Simulation summary

Formula	Method	Remark	Atomic adsorption energy with respect to the isolated atom (negative means binding) [eV]
individual Pd atom on the (111) surface of Cu	RPBE	the same calculation in r2SCAN+rVV10 missed its lab check on metal adatoms	-2.519
lone Ru adatom on Ru(0001) capped with one pseudomorphic Mo monolayer	RPBE	the same calculation in r2SCAN+rVV10 missed its lab check on metal adatoms; the added element's arrangement is assumed	-5.800
a single Cu adatom on Mo(110) with Pb in a quarter of its top layer	RPBE	the same calculation in r2SCAN+rVV10 missed its lab check on metal adatoms; the added element's arrangement is assumed	-2.632
single Ru adatom on In-substituted W(110) (In in 1/4 of the top layer)	GGA-PBEsol	the same calculation in r2SCAN+rVV10 missed its lab check on metal adatoms; the added element's arrangement is assumed	-7.068
single Rh adatom on a (1×1) Co bilayer on Rh(111)	r2SCAN+rVV10	this method missed its lab check on metal adatoms; it's partly embedded in the top layer; the added element's arrangement is assumed	-5.321